According to r²SCAN, from the optical spectrum, NaLi3Hg2 (P6/mmm) has an ω_p,intra of 5.86 eV.